r2SCAN on a learned potential's paths gives calcium vacancy migration in Ba2 Ca1 N4 W1 (No. 70) (ion charge: 2, path: the easiest) a migration barrier of 2.65 eV.
DFT-r2SCAN predicts that Pd migration by the vacancy mechanism in Ti (P63/mmc) (hcp, on Ti's site, paired with a vacancy of Ti) has a (0 0 1) in-plane migration barrier of 0.80 eV, a highest TS energy among impurity hops of 0.80 eV, an upper-bound estimate of the three-dimensional migration energy barrier of 0.89 eV, a diffusional activation energy of 3.02 eV, a vacancy formation energy (VFE) of 2.34 eV and a solute–vacancy pair binding energy (negative = repulsive) of 0.12 eV.
DFT-r2SCAN gives interstitial palladium diffusion in Ge1 O2 (No. 152) (α-quartz, q = +2) a [0 0 1] migration barrier of 0.90 eV and an upper-bound estimate of the three-dimensional migration energy barrier of 1.67 eV.
RPA+ on r2SCAN's orbitals gives P migration by the interstitial mechanism in HfSiO4 (zircon-type, charge +5) (remark: r2SCAN's barrier changed by -0.31 eV from the smaller supercell to the larger, so it may not be converged in the cell's size; In r2SCAN a form with the displaced host atom further from the guest, or the host further rearranged, lies up to 0.6 eV below the lowest compact form; this method missed its lab check) a [0 0 1] migration barrier of 1.45 eV.